With r2SCAN, we obtain for Nb3MoN5 (space group Cm) a net magnetic moment μ of 0.00 Bohr magnetons per atom.
Calculations on the (110) surface of Hg2Ta2O7 (space group Fd-3m) with r2SCAN+rVV10 (remark: may be polar) yield an E_surf of 1.46 J/m².
Calculations on YAgGe2Se4 (space group Fmm2) with r2SCAN, without spin-orbit coupling, averaged at 300 K, over all directions yield an average hole effective mass of 0.52 m₀.
Calculations on BaNiO3 (space group R-3m, No. 166) with r2SCAN+U yield a ρ_calc of 6.28 g/cm³ and a decomposition energy ΔEd (compound minus competing phases) of 49 meV per atom.
Calculations on K2PbSnCl6 (space group P21/c, No. 14) with r2SCAN+rVV10 yield a ρ_calc of 3.39 g/cm³, a decomposition energy ΔEd (compound minus competing phases) of 33 meV per atom and a cohesive energy (E_coh) of 3.34 eV per atom.
With r2SCAN, we obtain for Zr6GeTa2O18 (space group P21) a net magnetic moment μ of 0.00 Bohr magnetons per atom.
With r2SCAN, we obtain for the (010) surface of K4ZnO3 (space group Cc) an E_surf of 0.45 J/m².
With r2SCAN, we obtain for a (001)-oriented MgBe3SiN4 surface (space group P21/m, No. 11) an E_surf of 1.04 J/m².
Calculations on NaRhSi (space group P4/nmm, No. 129) with r2SCAN yield an elastic shear modulus of 36 GPa and an E of 90 GPa.
With r2SCAN, we obtain for orthorhombic Y2Mo3O12 (space group Pbcn, No. 60) an energy gain upon hole self-trapping of 0.71 eV and a self-trapped hole level depth of 1.76 eV.
Calculations on ScTe2 (space group P-3m1, No. 164) with rVV10 yield an E_f of -0.87 eV per atom.
With r2SCAN, we obtain for LiPd2Al4 (space group R-3m, No. 166) an atomic volume of 15.3 Å³ per atom.
With r2SCAN+rVV10, we obtain for Cs2Ni3In5 (space group R-3m) a ρ_calc of 4.94 g/cm³, a decomposition energy ΔEd (compound minus competing phases) of 36 meV per atom, a cohesive energy (E_coh) of 3.16 eV per atom and a DOS(EF) of 0.37 per eV per atom.
With r2SCAN+rVV10, we obtain for Pb5La2S8 (space group C2/m, No. 12) a net magnetic moment μ of 0.00 Bohr magnetons per atom.
With rev-vdW-DF2, we obtain for CuZnGa2Al(NH3)Se5S (space group Pmn21, No. 31) a computed band gap Eg of an isolated single layer of 0.19 eV.
With LDA, we obtain for LaCo3Al3 (space group P4/nmm, No. 129) (compare: mixture) a volume V calculated within the local density approximation (LDA) of 14.38 Å³ per atom, a LDA formation energy of -0.534 eV per atom and a maximum local magnetic moment (LDA) of 0.00 μ_B.
With r2SCAN+U, we obtain for Sr7LaCu4(CO4)(AsO4)7 (space group Pm) an E_f of -2.14 eV per atom.
With r2SCAN, for its lowest face, we obtain for Sc24Mg8B32F3 (space group P3m1, No. 156) a surface formation energy per unit area of 0.28 J/m² and a WF of 3.83 eV.
Calculations on Sr15AcBiCr15O64 (space group P1, No. 1) with r2SCAN yield a ρ_calc of 4.38 g/cm³, a decomposition energy ΔEd (compound minus competing phases) of 26 meV per atom and a cohesive energy (E_coh) of 5.26 eV per atom.
Calculations on NaSrTeF (space group P4/nmm, No. 129) with HSE06 yield a computed band gap Eg of 3.23 eV.
With r2SCAN+rVV10, we obtain for TiTa3S6 (space group P63/mcm, No. 193) a bulk modulus K of 109 GPa.
With r2SCAN, we obtain for the (10-13) surface of WRu3 (space group P63/mmc) an E_surf of 2.93 J/m².
With r2SCAN, we obtain for B2 TiCo a net magnetic moment μ of 0.45 Bohr magnetons per atom.
Calculations on a (112)-oriented FeCoAl2 surface (space group I4/mmm, No. 139) with r2SCAN yield an E_surf of 2.13 J/m².
With r2SCAN+rVV10, we obtain for the (011) surface of Ga(NH2)F2 (space group P212121) (against: InP) (remark: about 0.4 eV less on a face of like energy) an ionisation potential from a semi-local functional of 9.21 eV and an E_vac − E_CBM (semilocal DFT) of 4.56 eV.
Calculations on Hf2TaC2Te (space group P63/mmc, No. 194) with r2SCAN yield a mean surface energy of the equilibrium morphology of 0.83 J/m², a fraction of the Wulff shape covered by the predominant {hkl} family of 61 %, an ECS flatness of 3.41, an elongation of the equilibrium crystal shape of 1, a sphericity Ψ of the equilibrium particle shape of 0.72 and a 5 nm particle formation energy of -0.663 eV per atom.
With r2SCAN, we obtain for HgBe7Te8 (space group Pm, No. 6) an atomic volume of 24.1 Å³ per atom.
With r2SCAN, we obtain for VP2O7 (space group I212121) a ρ_calc of 2.91 g/cm³, a decomposition energy ΔEd (compound minus competing phases) of 26 meV per atom and a cohesive energy (E_coh) of 5.54 eV per atom.
With the Bethe-Salpeter equation (on r2SCAN's bands), we obtain for Al2Ge5O13 (space group C2/c, No. 15) (gap: G0W0) a BSE binding energy of the lowest singlet exciton of 0.322 eV, a first bright exciton energy above S1 of 0.000 meV, an offset above S1 of the lowest singlet exciton that is not optically dark of 0.000 meV, a total oscillator strength of the lowest bright exciton of 0.30 per nm³ and a polarization-maximized oscillator strength of the lowest bright excitonic transition of 0.9 per nm³.
With r2SCAN, we obtain for Sr2InRuO6 (space group R-3, No. 148) a ρ_calc of 6.20 g/cm³, a decomposition energy ΔEd (compound minus competing phases) of -14 meV per atom and a cohesive energy (E_coh) of 5.15 eV per atom.
With r2SCAN, we obtain for PaCo2Al (space group Fm-3m, No. 225) a ρ_calc of 9.77 g/cm³, a decomposition energy ΔEd (compound minus competing phases) of 105 meV per atom, a cohesive energy (E_coh) of 5.11 eV per atom and a DOS(EF) of 0.37 per eV per atom.
Calculations on the (010) surface of Mg3Zn5Pt4O16 (space group P2) with r2SCAN (remark: may be polar) yield an E_surf of 1.83 J/m².